Si dangling bond (backed by two Si and one O) with added H near the interface of HfO2/SiO2 on Si(001), 0.5 Å from the bottom SiO$_2$/Si(001) interface (interface 4), on the Si side | r2SCAN (remark: one site in one model; a lower structure may be missing; the same calculation in HSE06 missed its lab check) | passivation energy E$_{pass}$ vs. molecular H$_2$ (E$_F$ = E$_v$ + E$_g$/2 of Si, exothermic if negative): -1.32 eV
amorphous In-Zn-O with In:Zn = 2:1, O atom (bonded to 4 In; 3.59 Å from the defect) at an O vacancy (charge +2; the missing O was bonded to 3 In; nearest metals In at 2.1 Å, In at 2.6 Å, In at 3.4 Å, In at 3.5 Å and In at 3.5 Å) | HSE06 on r2SCAN geometries (remark: such values missed their lab check; a learned potential made the glass; the sign means little, as η is near 1) | nuclear quadrupole coupling constant C_Q of ¹⁷O: 2.46 MHz
AlHCl$_2$ adsorbed on θ-CuAl$_2$(001) with Al termination | rev-vdW-DF2 | ΔZPE_ads: 0.03 eV | ΔΦ$_{ads}$ at an area of 1.46 nm² per adsorbate: 0.47 eV | upper end of the adsorbate's harmonic vibrational spectrum: 1305 cm-1
GaAl$_7$N$_8$ (Cm), Co atom occupying a Ga lattice site, ordered alloy | r2SCAN | number of unpaired electrons in the +2 charge state: 0.0 | number of unpaired electrons in the 0 charge state: 4 | number of unpaired electrons in the -1 charge state: 3 | on-site magnetic moment of Co in the 0 charge state, integrated over the PAW sphere: 2.85 Bohr magnetons | on-site magnetic moment of Co in the -1 charge state, integrated over the PAW sphere: 2.48 Bohr magnetons
3-hexyne adsorbed on Si(100)-(2×1), with one Cl on each dimer atom, molecular adsorption, coverage 0.85 nm⁻² | ωB97M-V//r2SCAN+rVV10 (remark: not checked against measurements; at best metastable, as a reacted form is lower in r2SCAN+rVV10) | adsorption energy, defined as E(adsorbate/surface) − E(surface) − E(free adsorbate): -0.44 eV
anosovite-type Ta$_3$N$_5$, Si interstitial | r2SCAN | Q$_{Bader}$(Si), q = +4: 3.16 e | Q$_{Bader}$(Si), q = +2: 1.97 e
fully oxygen-covered TiN(111), with the O adatoms extending the N sublattice and a third of them carrying H, surface Ti atom (bonded to 3 O, and to 2 O of the adsorbate; 0.8 Å above the adsorbate-free surface's top heavy atom) beside reacted O3 (split into O (on Ti) and O2 (on Ti)), surface coverage 1.08 nm⁻² | r2SCAN on r2SCAN+rVV10 geometries (remark: an idealized termination; other products may be lower) | ground-state partial charge on Ti from Bader analysis: 2.17 e | q$_{Bader}$(Ti) with the core hole (hole charge included): 1.87 e
the gas-phase dissociation SiF2Cl → SiF2 + Cl | CCSD(T)//ωB97X-D3(BJ) (remark: not checked against measurements) | bond dissociation energy (BDE) at 0 K: 2.58 eV
second transition state in the aqueous cleavage of the B-O bond of [B(OH)2F-OSiH3]⁻ (a cluster model of borosilicate glass) by acid hydrolysis with H3O⁺, 3 further explicit waters, etchant at 1 mol/L, dissociative path; at this point: B-O forms | ωB97M-V/SMD//B3LYP-D4 | intrinsic atomic orbital partial charge on the central boron atom: 1.00 e | IAO atomic charge on the departing O atom: -0.90 e | Wiberg bond index of the forming B–O bond: 0.24
aqueous-phase hydrolysis of the In-P linkage by H$_3$O⁺ in the In(OH)$_2$(H$_2$O)-PH$_2$ cluster representing InP, 3 additional explicit water molecules, 1 M etchant, hydrolysis | ωB97M-V/C-PCM//B3LYP-D4 (remark: this method missed its lab check; includes the metal's uptake of water; the metal may hold too few waters) | G$_{rel}$ of the reactant complex (RC) at 25 °C, with the infinitely separated reactants set to zero: -50.9 kJ mol⁻¹ | ΔG(TS1) vs. separated reactants (H transfer, 25 °C): 56.3 kJ mol⁻¹ | Gibbs energy of the reaction intermediate referenced to the infinitely separated reactants (bond still intact, nothing newly coordinated to the metal except water, 25 °C): -5.9 kJ mol⁻¹ | G$_{rel}$(TS2) at 25 °C (In–P bond rupture, isolated reactants = 0): 0.7 kJ mol⁻¹ | G(product complex) − G(separated reactants) at 25 °C: 1.0 kJ mol⁻¹
thulium-doped tetragonal Hf$_{0.5}$Zr$_{0.5}$O$_2$ (space group P42/nmc) with Tm on 18.8% of its cation sites and compensating vacancies on 4.69% of its O sites, fully relaxed, single Hf$_{13}$Zr$_{13}$Tm$_6$O$_{61}$ SQS | r2SCAN (remark: not checked against measurements; nearer to cubic than to tetragonal) | pseudocubic lattice parameter, shortest axis: 5.131 Å | length of the middle pseudocubic axis: 5.133 Å | largest of the three pseudocubic cell lengths: 5.134 Å
clean Co(0001) single-crystal surface, ordered monolayer of the phosphonic acid C4H11O3P (R-PO(OH)2 → RPO3H* + ½ H2, R = butyl), molecules packed at 4.76 per nm², 1 to a cell | rev-vdW-DF2 (remark: this kind of calculation missed its lab check; such changes were mostly too negative) | WF shift vs. uncoated substrate: -1.73 eV
am-Al$_2$O$_3$ with a surface F concentration of 7.2 at./nm², surface Al atom (bonded to F and 3 O, and to Cl of the adsorbate; 3.5 Å below the adsorbate-free surface's top heavy atom) beside intact adsorbed TaCl5, surface coverage 0.90 nm⁻² | HSE06 ΔSCF on r2SCAN+rVV10 geometries (remark: its lab check passed, but had no case like this; one small patch, and a learned potential made the glass; the surface is metastable, as it has a lower form; its calibration, in a metal, may not carry over; a bond of the surface opens) | Al 2p3/2 core-electron binding energy (CEBE) from the adsorbate-free substrate's vacuum level on a scale anchored to one measured line: 81.45 eV
the gas-phase reaction H2O + Si(O)(OSiH3)2 → Si(OH)2(OSiH3)2, second reactant: a molecular model of a silanone, which is an Si=O; surface modeled: silica | PW6B95-D3(BJ)//ωB97X-D3(BJ) (remark: not checked against measurements) | ΔH$_{rxn}$ at 298 K: -293.6 kJ mol⁻¹
an extra Ga atom in amorphous Si4O5N2, charge +2, Fermi level at mid-gap, mean over cells' lowest sites | r2SCAN+rVV10 on r2SCAN geometries (remark: not checked against measurements; a learned potential made the glass; charge or spin leaves the guest in some cells) | incorporation energy with respect to bulk Ga: 2.77 eV | E$_{sol}$ vs. isolated Ga atom: -0.26 eV
the gas-phase reaction [Ag(OEt)]2 → 2 Ag(OEt) | ωB97M-V//PBE0-D3(BJ) (remark: not checked against measurements) | ΔH$_{diss}$ at 298 K: 183.1 kJ mol⁻¹ | Gibbs energy change on reaction at 298 K and 1 bar: 127 kJ mol⁻¹ | Gibbs energy change on reaction at 500 K and 1 bar: 87 kJ mol⁻¹ | Gibbs energy change on reaction at 700 K and 1 bar: 46 kJ mol⁻¹
Ti-substituted Pca2₁ ZrO$_2$, 9.38% of cation sites, fully relaxed, single Zr$_{29}$Ti$_3$O$_{64}$ SQS | HSE06 (remark: not checked against measurements) | lattice constant a: 5.291 Å | lattice constant b: 5.026 Å | c: 5.068 Å
a regular Hf-O bond near the interface of amorphous HfO2 on amorphous In2O3, 2.0 Å into the amorphous HfO2 from interface 1, total charge 0, reaction: Hf-O + H2 → Hf-H + H-O | r2SCAN+rVV10 (remark: one path at one site in one model; may include a change elsewhere in the stack; not checked against measurements) | E$_{TS}$ − E$_{IS}$: 0.82 eV | reverse activation energy: 0.51 eV | E$_{FS}$ − E$_{IS}$: 0.30 eV
substitutional F at the O site in a-InGaZnO with In:Ga:Zn = 1:3:6, on O site, pre-defect bond distances to Ga/Zn/In = 1.83/2.04/2.13 Å | HISS (remark: a learned potential made the glass; not checked against measurements; one site in one model) | reaction energy for filling the oxygen vacancy with ½F$_2$ (charge state 0 → +1, Fermi level at the CBM, negative if favorable): -4.57 eV | reaction energy for filling the oxygen vacancy with ½F$_2$ (charge state +2 → +1, Fermi level at the CBM, negative if favorable): -4.89 eV
reaction Mo(acac)3(g) + 9 O2(g) → Mo(s) + 9 CO2(g) + 6 CO(g) + 21/2 H2(g), acac: acetylacetonate | r2SCAN+rVV10//rev-vdW-DF2 (remark: this method missed its lab check, putting depositions too far uphill) | electronic energy change of the reaction, ΔE: -22.52 eV | Gibbs reaction energy at 200 °C, all gases at 1 bar each: -34.48 eV | Gibbs reaction energy at 300 °C, all gases at 1 bar each: -36.52 eV | Gibbs reaction energy at 400 °C, all gases at 1 bar each: -38.57 eV
cyclo[CCCHCHCHCH](ads) → CCHCHCHCHC(ads) on Ru(10-15) | r2SCAN+rVV10//rev-vdW-DF2 (remark: the same calculation in rev-vdW-DF2 missed its lab check) | forward barrier E$_a$,fwd, referenced to the adsorbed reactant: 0.55 eV
a-Si$_3$N$_4$ with 4.3 NH$_2$/nm² and 4.3 NH/nm², reaction N-H* + Ru(cymene)(chd) → N-Ru(cymene)(chd·H)* (Ru(cymene)(chd) = (1,3-cyclohexadiene)(p-cymene)ruthenium) at a full inhibitor layer of acetic acid (bound by AcOH + NH2* → C2H3O2* + NH3; 4.3 per nm²), less one molecule per cell,, surface cell area 1.16 nm², p = 10 Pa | transition-state theory on HSE06-D3(BJ)//r2SCAN+rVV10 (remark: not checked against measurements; a spectator ligand has slipped on or left its metal; an unconfirmed saddle; its edge-sharing tetrahedra may be unusually reactive; one patch of a glass that a learned potential made; the slab has a lower form; with estimated vibrations) | Arrhenius activation energy E$_a$ with the adsorbed state as initial state, T = 250 °C: 2.43 eV | log10[k(250 °C)/s⁻¹] for the adsorbed precursor state reacting: -9.2 | log10 of the rate constant of the reverse reaction in s⁻¹ at 250 °C: 4.2 | log10 of the gross forward rate per site in s⁻¹ at 250 °C, not corrected for the reverse reaction: -15.0
WC (P-6m2), H migration by the interstitial mechanism, no tunneling, in the fastest direction, along [001] | r2SCAN+rVV10 + harmonic transition-state theory on rescaled r2SCAN geometries and vibrations (remark: not checked against measurements) | base-10 logarithm of the diffusivity D (m²/s) at 100 °C: -13.8 | base-10 logarithm of the diffusivity D (m²/s) at 400 °C: -10.0 | base-10 logarithm of the diffusivity D (m²/s) at 800 °C: -8.2 | activation energy for diffusion from the Arrhenius slope at 400 °C: 0.64 eV | log10 D$_0$ (D$_0$ in m²/s, T = 400 °C): -5.3
single Co adatom on Cu(111) with both in-plane lattice constants reduced by 1.5% | r2SCAN+rVV10 (remark: not checked against measurements) | ΔE$_{hop}$, easy direction: 0.026 eV